DFT results

Task: estimate the HSE06 result for the complex formed by indium at a substitutional site and boron at a substitutional site in diamond cubic Si (space group Fd-3m) (lowest-energy structure taken separately for each charge) (remark: the pair may not be bound).
Answer: relaxation volume of the defect with charge -2, electron chemical potential at the VBM -5.9 Å^3, relaxation volume for q = -2, EF at the CBM -0.2 Å^3, formation energy shift per percent of tensile biaxial (001) strain, q = -2, at EF = EV 45 meV/%, strain derivative of the defect formation energy for uniaxial stress along [110] (tensile strain positive), charge state -2, EF at the VBM, minimum over defect orientations 15 meV/% and formation energy change per unit tensile strain under [110] uniaxial stress, highest value over orientations, q = -2, EF at the valence band maximum 28 meV/%

Task: estimate the DD-r²SCAN result for P on C's site next to a vacancy of Si in 4H-SiC (space group P63mc) (in its lowest form at each charge) (remark: not checked against measurements).
Answer: relaxation volume of the defect with charge -3, electron chemical potential at the VBM 10.3 Å^3, relaxation volume for q = -3, EF at the CBM 8.9 Å^3, formation energy shift per percent of tensile biaxial (001) strain, q = -3, at EF = EV -289 meV/% and dE_f/dε (uniaxial stress ∥ [100], tensile ε > 0, q = -3, EF = E_VBM) -115 meV/%